Computed values

We ran r²SCAN on cubic Li$_{3}$VS$_{4}$ in P$\bar{4}$3m and found that its formation energy from the elements is -1.3 eV/atom.
We ran r²SCAN on Co2V3O10 in C2 and found that its mass density is 5.15 g/cm^3 and its E$_{coh}$ is 5.52 eV/atom.
We ran r²SCAN linear response on tetragonal CoO in P4$_{2}$/mnm (transition: Néel) and found that its linear-response Curie–Weiss temperature Θ$_{CW}$ is -290 K. In the lab, CoO (MgO type, Fm-3m) shows a Curie-Weiss temperature of -330 K.
When Li2Ti2WOF14 in C2 is calculated with r²SCAN+rVV10, the K$_{0}$ is 24 GPa.
When trigonal Fe$_{3}$Te in P$\bar{3}$m1 is calculated with r²SCAN, the mass density is 6.99 g/cm^3, the E$_{hull}$ (compound itself excluded from the hull) is 68 meV atom⁻¹, the E$_{coh}$ is 4.07 eV/atom and the density of states at the Fermi level is 0.62 per eV per atom.
We ran an optimally tuned hybrid with spin-orbit coupling on Hg3(AsO4)I in R3 and found that its calculated band gap is 2.7 eV.
When tetragonal Cr$_{5}$CoB$_{4}$ in P4/m is calculated with PBE, the V/N is 9 Å³ per atom.
When monoclinic FeB$_{3}$ in C2/m is calculated with r²SCAN (remark: the magnetic order is undecided), the magnetic moment per atom is 0.0 μB per atom.